r2SCAN+rVV10 predicts that C15H16O4S in P-1, No. 2 has a shear modulus of 4.6 GPa, an elastic modulus (E) of 12.3 GPa, a lateral contraction ratio ν of 0.32, a density of 1.46 g/cc, a bulk modulus of 10.9 GPa and an A^U of 2.6.